Computed values

With DFT-PBEsol, we obtain for a substitutional Gd impurity at the Nb site in fergusonite YNbO4 (C2/c) (substituted fraction x = 1/4) a lattice constant a of 7.291 Å, a lattice constant b of 10.90 Å, a lattice constant c of 5.246 Å, a mean distance from the doped site to its 4 nearest neighbours of 2.207 Å and a change in volume per atom of 2.425 %.

With DFT (r2SCAN), we obtain for C substituting for Si in Ti5Si3 (P63/mcm) (16.7% C) a lattice constant a of 7.322 Å, a lattice constant c of 5.072 Å, a mean distance from the doped site to its 11 nearest neighbours of 2.624 Å and a change in volume per atom of -4.383 %.